Simulation summary

1. amorphous HfO<sub>2</sub> with 6.7×10¹⁴ OH/cm², reaction Hf(NMe2)4 → HfC8H24N4(H)* (in which the surface's O-H bond parts, with what it took from the surface in brackets; Hf(NMe2)4 = tetrakis(dimethylamido)hafnium) at a full inhibitor layer of 1,3-dimethylimidazol-2-ylidene (bound by IMe + H* → C5H9N2*; 0.8 per nm²), 1.19 nm² cell, gas at 10 Pa: transition-state theory on HSE06-D3(BJ)//r2SCAN+rVV10 (remark: not checked against measurements; crowded by its periodic images; one patch of a glass that a learned potential made; with estimated vibrations) log10 of the rate constant of the reaction from the adsorbed state in s⁻¹ (250 °C) 9.6
2. amorphous SiO<sub>2</sub> with 4.1×10¹⁴ OH/cm², reaction MoCl5 → MoCl4* + Cl*, 1.45 nm² cell, gas at 10 Pa: transition-state theory on HSE06-D3(BJ)//r2SCAN+rVV10 (remark: r2SCAN+rVV10 missed its lab check on sticking probabilities; one patch of a glass that a learned potential made; the slab has a lower form; with estimated vibrations) log10 of the rate constant of the reaction from the adsorbed state in s⁻¹ (250 °C) -16.2